Simulation summary

Au4PCl (space group C2/m) by r²SCAN+rVV10 -> heat of formation -0.12 eV/atom
Bi2Ba2OSe4 (space group P2_1/m, #11) by DFT (r2SCAN) -> heat of formation -1.47 eV/atom
La2MgNiO5 (space group C2/c) by r²SCAN+U -> heat of formation -2.95 eV/atom
Hf2GeN4 (space group Fd-3m, #227) by DFT (r2SCAN) -> heat of formation -1.18 eV/atom
BaSiBi2 (space group P2_1, #4) by DFT (r2SCAN) -> heat of formation -0.53 eV/atom
ZrInSbO6 (space group P321, #150) by r²SCAN+rVV10 -> heat of formation -2.39 eV/atom
GeRu2O7 (space group Pnma) by r²SCAN+rVV10 -> heat of formation -1.24 eV/atom
InScSr3Sb4 (space group P2_12_12_1, #19) by DFT (r2SCAN) -> heat of formation -1.03 eV/atom
FeNiFr2O4 (space group P2_1/m, #11) by r²SCAN+U -> heat of formation -1.41 eV/atom
Cu3AsO4 (space group I-42m, #121) by DFT (r2SCAN) -> heat of formation -0.72 eV/atom
AuCuNiSe (space group Pmm2, #25) by r²SCAN+rVV10 -> heat of formation -0.10 eV/atom
ZrSc2PtO6 (space group C2/m, #12) by DFT (r2SCAN) -> heat of formation -3.05 eV/atom
BeTe (space group P42/mnm) by r²SCAN+rVV10 -> heat of formation -0.38 eV/atom
InW3 (space group P2_1/m, #11) by DFT (r2SCAN) -> heat of formation 0.03 eV/atom
OsMg2Li3O6 (space group Fddd, #70) by hybrid DFT (HSE06) -> heat of formation -2.07 eV/atom
MnCo2SiO6 (space group P2_1/c, #14) by r²SCAN+U -> heat of formation -1.99 eV/atom